Computed values

| Compound | Theory | Remark | Electronic permittivity of the film along the normal |
|---|---|---|---|
| HfSiO₄ (101) (I4₁/amd)/Co (0001) (P6₃/mmc) junction | r2SCAN+rVV10 | this method missed its lab check | 3.77 |
| P63/mmc BN(0001) on Im-3m W(111) | r2SCAN+rVV10 | this method missed its lab check | 2.73 |
| MgF₂ (100) (P4₂/mnm)/IrO₂ (100) (P4₂/mnm) junction | r2SCAN+rVV10 | this method missed its lab check | 1.96 |
| ZnGa₂O₄ (100) (Fd-3m)/Au (100) (Fm-3m) junction | r2SCAN+rVV10 | this method missed its lab check | 4.03 |
| YAlO₃ (001) (Pnma)/Ir (110) (Fm-3m) junction | r2SCAN+rVV10 | this method missed its lab check | 3.94 |
| ZrO₂ (100) (Pca2₁)/Mo (100) (Im-3m) junction | r2SCAN+rVV10 | this method missed its lab check | 4.91 |
| YOF (0001) (R-3m)/Cu (111) (Fm-3m) junction | r2SCAN+rVV10 | this method missed its lab check | 3.11 |
| AlN (11-20) (P6₃mc)/TiAl (101) (P4/mmm) junction | r2SCAN+rVV10 | this method missed its lab check | 4.20 |
| R-3c Al2O3(0001) on P4/mmm TiAl(101) | r2SCAN+rVV10 | this method missed its lab check | 3.09 |
| MgO (100) (Fm-3m)/Nb (100) (Im-3m) junction | r2SCAN+rVV10 | this method missed its lab check | 3.02 |
| MgAl₂O₄ (100) (Fd-3m)/Au (100) (Fm-3m) junction | r2SCAN+rVV10 | this method missed its lab check | 2.94 |
| SrHfO₃ (010) (Pnma)/WN (10-12) (P-6m2) junction | r2SCAN+rVV10 | this method missed its lab check | 4.09 |
| LaAlO₃ (110) (Pm-3m) (distorted by relaxation)/Mo (110) (Im-3m) junction | r2SCAN+rVV10 | this method missed its lab check | 4.45 |
| LaAlO₃ (110) (Pm-3m)/Ta (110) (Im-3m) junction | r2SCAN+rVV10 | this method missed its lab check | 4.51 |
| P42/nmc HfO2(001), distorted by relaxation, on Fm-3m TaC(100) | r2SCAN+rVV10 | this method missed its lab check | 4.61 |
| P4/nmm LaOBr(001) on P63/mmc Ti(0001) | r2SCAN+rVV10 | this method missed its lab check | 4.26 |
| La₂Zr₂O₇ (110) (Fd-3m)/W (110) (Im-3m) junction | r2SCAN+rVV10 | this method missed its lab check | 4.49 |
| Si₃N₄ (10-10) (P31c)/Pd (110) (Fm-3m) junction | r2SCAN+rVV10 | this method missed its lab check | 4.07 |
| AlF₃ (01-12) (R-3c)/NiSi (001) (Pnma) junction | r2SCAN+rVV10 | this method missed its lab check | 1.98 |
| Pnma SrZrO3(001) on Pm-3m FeCo(110) | r2SCAN+rVV10 | this method missed its lab check | 4.28 |
| BaTiO₃ (110) (P4mm) (distorted by relaxation)/WSe₂ monolayer junction | r2SCAN+rVV10 | this method missed its lab check | 5.59 |
| SiO₂ (101) (P4₁2₁2) (distorted by relaxation)/Ti (0001) (P6₃/mmc) junction | r2SCAN+rVV10 | this method missed its lab check | 2.26 |
| SrZrO₃ (010) (Pnma)/WN (10-10) (P-6m2) junction | r2SCAN+rVV10 | this method missed its lab check | 4.25 |
| P41212 SiO2(001) on Fm-3m TaN(100) | r2SCAN+rVV10 | this method missed its lab check | 2.25 |
| Zr₃GeO₈ (101) (I-42m)/TiAl (101) (P4/mmm) junction | r2SCAN+rVV10 | carriers leaked into the film; this method missed its lab check | 4.88 |
| Zr₃GeO₈ (001) (I-42m)/Ta (100) (Im-3m) junction | r2SCAN+rVV10 | this method missed its lab check | 4.56 |
| ZrSiO₄ (110) (I4₁/amd)/MoN (11-20) (P6₃mc) junction | r2SCAN+rVV10 | this method missed its lab check | 3.83 |
| Pm-3m BaZrO3(100) on Pm-3m RuAl(100) | r2SCAN+rVV10 | this method missed its lab check | 4.51 |
| YScO₃ (001) (Pnma)/WC (10-11) (P-6m2) junction | r2SCAN+rVV10 | this method missed its lab check | 4.43 |
| Fd-3m C(110) on P42/mnm RuO2(100), which rearranged | r2SCAN+rVV10 | this method missed its lab check | 5.92 |
| BaF₂ (110) (Fm-3m)/Ru (10-10) (P6₃/mmc) junction | r2SCAN+rVV10 | this method missed its lab check | 2.30 |
| MgF₂ (101) (P4₂/mnm)/Pd (111) (Fm-3m) junction | r2SCAN+rVV10 | this method missed its lab check | 1.98 |